Computed values

Q: What does transition-state theory on r2SCAN+rVV10 give for a single ruthenium atom supported on bare α-Al<sub>2</sub>O<sub>3</sub>(0001) (remark: this method missed its lab check on barriers; functionals disagree on its spin)?
A: The site-to-site jump frequency per path along the easiest direction at 25 °C is 340000 s⁻¹, the site-to-site jump frequency per path along the easiest direction at 100 °C is 8e+06 s⁻¹, the site-to-site jump frequency per path along the easiest direction at 250 °C is 3e+08 s⁻¹ and the site-to-site jump frequency per path along the easiest direction at 400 °C is 2.2e+09 s⁻¹.

Task: estimate the transition-state theory on r2SCAN+rVV10 with PBEsol's prefactor result for a single Ni adatom on a pseudomorphic Ni overlayer one atomic layer thick on Cu(111) (remark: not checked against measurements; the added element's arrangement is assumed; only a scale, as the barrier is under 3 kT).
Answer: site-to-site jump frequency per path along the easiest direction at 250 °C 1.5e+11 s⁻¹ and site-to-site jump frequency per path along the easiest direction at 400 °C 2.9e+11 s⁻¹